Computed values

amorphous In-Ga-Zn oxide (In:Ga:Zn = 2:3:1), Zn atom (bonded to 5 O; 3.92 Å from the defect) at an O vacancy (charge +2; the missing O was bonded to 2 In and 2 Zn; nearest metals In at 1.8 Å, Zn at 2.0 Å, Zn at 2.3 Å, In at 3.0 Å and Ga at 3.3 Å) by r2SCAN (remark: such values missed their lab check; a learned potential made the glass) -> nuclear quadrupole coupling constant C_Q of ⁶⁷Zn 20.5 MHz, η (EFG) 0.77
indium zinc oxide (amorphous, 1 In per 5 Zn), Zn atom (bonded to 5 O; to 4 O without the defect; 3.70 Å from the defect) at an O vacancy with one H 2.6 Å away (charge +1; as H on metal; the missing O was bonded to 1 In and 3 Zn; the metals nearest to the vacant site are Zn at 2.4 Å, Zn at 2.6 Å, Zn at 2.7 Å, In at 2.9 Å and Zn at 3.1 Å) by HSE06 on r2SCAN geometries (remark: such values missed their lab check; a learned potential made the glass; includes a lasting rearrangement of the glass) -> nuclear quadrupole coupling constant C_Q of ⁶⁷Zn -24.8 MHz
amorphous 1:2:1 indium-gallium-zinc oxide, Zn atom (bonded to 5 O; 2.29 Å from the defect) at interstitial H (charge -1; as H on metal; nearest metals Ga at 1.5 Å, Zn at 2.3 Å, Ga at 3.1 Å, Ga at 3.2 Å and Ga at 3.2 Å) by HSE06 on r2SCAN geometries (remark: such values missed their lab check; a learned potential made the glass; usually not the lowest form at this charge; the sign means little, as η is near 1) -> nuclear quadrupole coupling constant C_Q of ⁶⁷Zn 17.0 MHz
indium zinc oxide (amorphous, 1 In per 2 Zn), Zn atom (bonded to 4 O; 2.49 Å from the defect) at an O vacancy (charge +2; the missing O was bonded to 4 Zn; nearest metals Zn at 2.0 Å, Zn at 2.1 Å, Zn at 2.3 Å, Zn at 2.5 Å and Zn at 3.5 Å) by r2SCAN (remark: such values missed their lab check; a learned potential made the glass; includes a lasting rearrangement of the glass; the sign means little, as η is near 1) -> nuclear quadrupole coupling constant C_Q of ⁶⁷Zn -21.2 MHz, η (EFG) 0.90
gallium zinc oxide (amorphous, 1 Ga per 5 Zn), Zn atom (bonded to 4 O and 1 H; to 4 O without the defect; 1.78 Å from the defect) at an O vacancy holding one H (charge +1; as H on metal; the missing O was bonded to 1 Ga and 3 Zn; nearest metals Zn at 1.9 Å, Ga at 2.0 Å, Zn at 2.0 Å, Zn at 2.4 Å and Zn at 3.1 Å) by HSE06 on r2SCAN geometries (remark: such values missed their lab check; a learned potential made the glass) -> nuclear quadrupole coupling constant C_Q of ⁶⁷Zn 21.2 MHz
amorphous 2:1:3 indium-gallium-zinc oxide, Zn atom (bonded to 4 O; 2.44 Å from the defect) at interstitial H (charge -1; as H on metal; nearest metals In at 1.8 Å, Zn at 2.4 Å, Zn at 2.5 Å, In at 2.8 Å and Zn at 3.0 Å) by HSE06 on r2SCAN geometries (remark: such values missed their lab check; a learned potential made the glass; usually not the lowest form at this charge) -> nuclear quadrupole coupling constant C_Q of ⁶⁷Zn 27.2 MHz
amorphous 1:1:4 indium-gallium-zinc oxide, Zn atom (bonded to 4 O at 1.95 to 2.02 Å), defect-free, quenched sample 5 by r2SCAN with semicore states (remark: such values missed their lab check; a learned potential made the glass) -> nuclear quadrupole coupling constant C_Q of ⁶⁷Zn -9.6 MHz
amorphous 5:1:6 indium-gallium-zinc oxide, Zn atom (bonded to 3 O; to 4 O without the defect; 2.68 Å from the defect) at an O vacancy (charge 0; the missing O was bonded to 1 In and 3 Zn; nearest metals In at 1.8 Å, Zn at 1.9 Å, Zn at 2.1 Å, Zn at 2.7 Å and Zn at 3.7 Å) by HSE06 on r2SCAN geometries (remark: such values missed their lab check; a learned potential made the glass) -> nuclear quadrupole coupling constant C_Q of ⁶⁷Zn 55.5 MHz